r²SCAN predicts that B2O3 [Cmcm] has a ΔE_f of -2.51 eV per atom. Measurements on B2O3 (phase not stated) find a formation enthalpy of -1263.6 kJ/mol (298 K). r²SCAN gives AcCu2P2 [Pnma] (no spin) a ΔE_f of -0.85 eV per atom. r²SCAN+rVV10 predicts that rhombohedral calcium hafnium nitride (Ca2Hf3N5) [R-3m] has a ΔE_f of -1.94 eV per atom. r²SCAN predicts that Ba2GaIrO2 [P4/nmm] has a ΔE_f of -1.94 eV per atom. r²SCAN gives triclinic CaSb6O4(PO4)4 [P-1] a ΔE_f of -2.04 eV per atom. r²SCAN+rVV10 gives rhombohedral cesium protactinium arsenide (CsPaAs2) [R-3m] a ΔE_f of -0.99 eV per atom. r²SCAN+rVV10 gives cubic intermetallic TaIrSn [F-43m] a ΔE_f of -0.61 eV per atom. r²SCAN predicts that rhombohedral LiMgPO4 [R3] has a ΔE_f of -2.74 eV per atom. r²SCAN predicts that monoclinic Ba5SrMg2Si4O16 [C2/m] has a ΔE_f of -3.21 eV per atom. r²SCAN gives tetragonal intermetallic VRe2 [I4/mmm] a ΔE_f of -0.25 eV per atom. r²SCAN+rVV10 predicts that monoclinic barium magnesium aluminum antimonide (BaMg2AlSb3) [C2/m] has a ΔE_f of -0.68 eV per atom. r²SCAN gives MgHfB4 [Immm] a ΔE_f of -0.57 eV per atom. r²SCAN gives hexagonal aluminum zirconium nitride (AlZr3N2) [P63/mmc] a ΔE_f of -1.44 eV per atom. r²SCAN gives Cu11Se6 [P-1] a ΔE_f of -0.15 eV per atom. r²SCAN gives Y7NiPd2 [Cmc21] a ΔE_f of -0.45 eV per atom. SCAN gives monoclinic Cu4Al4TeS7 [Pm] a ΔE_f of -0.86 eV per atom.